Simulation summary

TiPdAu (I4mm) (-2% uniaxial strain along [110]) was studied in DFT (LDA), where its average volume per atom equals 15.1 Å3/atom. Within DFT-HSE06, Zr3In2Ga (P4/mmm) (remark: without LO-TO splitting) is found to have a highest optical phonon frequency at Γ of 213 cm⁻¹. Cd4LaZn (Pmma) (on the lattice of Mg4LaZn) was studied in DFT-PBEsol, where its average DOS within approximately ±0.4 eV of the Fermi level equals 0.420 states/eV per atom. BaScAuTe3 (Cmcm) (-1.6% biaxial strain in the (001) plane) was studied in DFT-r2SCAN, where its E_strain equals 4.871 meV atom⁻¹ and its average of the two in-plane principal stresses (tension taken as positive) equals -1.642 GPa. Within DFT-r2SCAN, Mn3Fe2Co2 (Fmmm) (+1.6% uniaxial strain along [001]) is found to have a magnetic moment of 2.89 μB per atom. GdAgSe2 (I41md) was studied in HSE12, where its magnetic moment equals 1.75 μB per atom. Within DFT-r2SCAN, SrPtGe3 (I4mm) is found to have an average DOS within approximately ±0.2 eV of the Fermi level of 0.319 states/eV per atom. Within DFT-PBEsol, Ti2TaV3C4 (P-3m1) (at 8 GPa) is found to have an average DOS within approximately ±0.2 eV of the Fermi level of 0.538 states/eV per atom, a spin polarisation in the vicinity of the Fermi level of 3.70 % and a maximum local spin moment of 0.449 μB.